Calculated properties

Crystal	Symmetry	System	Functional	Remark	Result
tetragonal Ti3MoCo2	P4/mmm	-	HSE06	doubtful: the k-mesh, or the interpolation on it, may be too coarse	frequency of the highest optical mode at Γ in the computed cell 307.7 1/cm
triclinic AsPO2F2	P1	-	r2SCAN+D3(BJ)	-	frequency of the highest optical mode at Γ in the computed cell 905.3 1/cm
rhombohedral MnPtF6	R-3	[11-20] axis strained uniaxially by +2%	PBEsol	-	frequency of the highest optical mode at Γ in the computed cell 545.5 1/cm; largest local magnetic moment (spin contribution) 3.906 Bohr magnetons; strain energy 0.465 meV per atom; uniaxial stress (+ tensile, − compressive) 0.526 GPa
monoclinic SnSi4Ge	Cm	-	PET-OMat-S (machine-learned potential)	-	frequency of the highest optical mode at Γ in the computed cell 462.8 1/cm
orthorhombic ordered Cd0.5Hg0.25Zn0.25S	Pmm2	-	HSE06	-	frequency of the highest optical mode at Γ in the computed cell 305.6 1/cm
orthorhombic Tl3VSe2S2	Fmm2	-	r2SCAN	-	frequency of the highest optical mode at Γ in the computed cell 471.8 1/cm; ΔE_mix vs. I-43m Tl3VS4 and I-43m Tl3VSe4 -1.818 meV per atom
tetragonal La3MnN	P4/mmm	-	r2SCAN	doubtful	frequency of the highest optical mode at Γ in the computed cell 331.4 1/cm
Ti3RuCd2	P4/mmm	-	MACE-MPA-0 (machine-learned potential)	doubtful: it relaxed to a cell whose proportions differ from the given one's by over 8%	frequency of the highest optical mode at Γ in the computed cell 242.5 1/cm
monoclinic CsRb2InBr3Cl	Pm	-	PBEsol	-	frequency of the highest optical mode at Γ in the computed cell 134.4 1/cm; ΔE_mix vs. P2/m CsRb2InBr4 and P2/m CsRb2InCl4 5.103 meV per atom
cubic ordered NiAl1.5In0.5	Pn-3m	-	HSE06	-	frequency of the highest optical mode at Γ in the computed cell 292.2 1/cm; ΔE_mix vs. Fm-3m NiIn2 and Fm-3m NiAl2 62.68 meV per atom
cubic BN	F-43m	-	r2SCAN	-	frequency of the highest optical mode at Γ in the computed cell 1170 1/cm
monoclinic FeHCl6	C2/m	P = 2 GPa	r2SCAN+rVV10	-	frequency of the highest optical mode at Γ in the computed cell 998.6 1/cm
orthorhombic AuHSe	Aem2	-	rVV10	-	frequency of the highest optical mode at Γ in the computed cell 2186 1/cm
zinc-blende CdO	-	-	PBEsol	-	frequency of the highest optical mode at Γ in the computed cell 456.7 1/cm
Rb2KPdCl2F4	I4/m	-	PET-MAD-S 1.6 (machine-learned potential)	-	frequency of the highest optical mode at Γ in the computed cell 491.1 1/cm
monoclinic NaAlS2	C2/c	-	HSE06	-	frequency of the highest optical mode at Γ in the computed cell 516.8 1/cm
monoclinic HfH2S2	C2/m	-	rVV10	doubtful: the cell may not be fully relaxed	frequency of the highest optical mode at Γ in the computed cell 4280 1/cm
monoclinic Ta2V2AlSn	C2/m	-	MACE-MPA-0 (machine-learned potential)	-	frequency of the highest optical mode at Γ in the computed cell 414.8 1/cm; ΔE_mix vs. Imma TaVSn and Imma TaVAl -21.12 meV per atom
monoclinic LaYO3	C2/m	-	PBEsol	-	frequency of the highest optical mode at Γ in the computed cell 555.5 1/cm
tetragonal MgAl2S4	P-42m	-	PBEsol	-	frequency of the highest optical mode at Γ in the computed cell 485.1 1/cm
SrAgZnGa	Cm	-	PET-MAD-S 1.6 (machine-learned potential)	-	frequency of the highest optical mode at Γ in the computed cell 195.7 1/cm
BaZn2AgGa	I4mm	-	HSEsol	-	frequency of the highest optical mode at Γ in the computed cell 187.7 1/cm
Mg2Ag2Ga2SeS5	P1	-	HSE06	-	frequency of the highest optical mode at Γ in the computed cell 393.0 1/cm; ΔE_mix vs. Cm MgAgGaSe3 and Cm MgAgGaS3 -4.540 meV per atom
MnHfBr6	R-3	on the lattice of MnPtBr6	PET-OMat-S (machine-learned potential)	-	frequency of the highest optical mode at Γ in the computed cell 222.6 1/cm